First-principles data

HSE06 ΔSCF on r²SCAN+rVV10 geometries gives a Cl atom (no bond to the surface; accepting an H bond from N, accepting 2 H bonds from O) of reacted HCl (split into Cl (with no bond to the surface) and H (on O)) on AlN(10-10), with one OH on each top Al and one H on each top N (coverage 1.08 per nm²) (remark: not checked against measurements; the surface is metastable, as it has a lower form; other products may be lower) a Cl 2p3/2 XPS chemical shift referenced to the Cl atom bonded to H in the free HCl molecule of -4.82 eV.